According to the study of a defect (r²SCAN+rVV10, against HSE06's band edges), the H interstitial in Be4PoSe3 [P3m1] has a defect's formation energy in mid-gap, under the growth that favours it of 0.91 eV. At the r²SCAN+rVV10 level, KLaTe2 [R-3m] shows a mean surface energy of the equilibrium shape of 0.40 J/m², a share of the equilibrium shape on its main form of face of 84 %, a flatness of the equilibrium shape of 1.09, an elongation of the equilibrium shape of 1, a sphericity of the equilibrium shape of 0.84 and a formation energy of a 5 nm particle of -1.607 eV per atom. According to HSE06, KIr4GaAl2Ge [P4/nmm] has a calculated band gap of 0.00 eV. According to r2SCAN, Li15Au4 [I-43d] has a volume of 16.4 Å³/atom. At the r²SCAN+rVV10 level, a (110) slab of Ba2PdH4 [P1] (remark: may be polar) shows a surface energy of 0.74 J/m2. According to PBEsol, a (134) slab of Ca2NiSi3 [Fddd] (spin polarization neglected) has a work function of 3.75 eV. At the r2SCAN level, a (310) slab of Ac4AsP3 [Pm-3m] shows a surface energy of 0.85 J/m2. At the r²SCAN+rVV10 level, RbCu2Br3 [Pnma] shows a bulk modulus of 20 GPa. According to r2SCAN, Li2GaAlO4 [P2/m] has a volume of 8.4 Å³/atom. According to r²SCAN+rVV10, AgMg2ZnGaTe5 [C2221] has a density of 4.99 g/cm³ and a cohesive energy of 3.02 eV/atom. According to r2SCAN, SmAl4C3N [Cm] (remark: 4f moments left out) has a net moment of 0.00 μB/atom. According to r²SCANh, K15N16O16ClF32 [P1] has a net moment of 0.00 μB/atom.